ordered Hg0.5Zn0.5Ga2S4 (space group C2) (at 3 GPa) was studied in GGA-PBE, where its volume equals 20.9 Å³ per atom.
Within DFT-LDA, ZnCuMn6N2 (space group P4/mmm) is found to have a volume of 10.0 Å³ per atom.